Computed values

Calculations on Ti2Pd9Al (P4/mmm, tetragonal) with r²SCAN yield a volume-normalized absorption cross section of a small nanosphere in water (400–700 nm) of 8.9 μm²/μm³ and a volume-normalized absorption cross section of a small nanosphere in water (700–1350 nm) of 2.1 μm²/μm³.
With r²SCAN, we obtain for ErMn2Ge2 (I4/mmm) a mean atoms-in-molecules (AIM) basin volume for Er of 16.6 Å³, a mean atoms-in-molecules (AIM) basin volume for Mn of 13.9 Å³ and a mean atoms-in-molecules (AIM) basin volume for Ge of 22.2 Å³.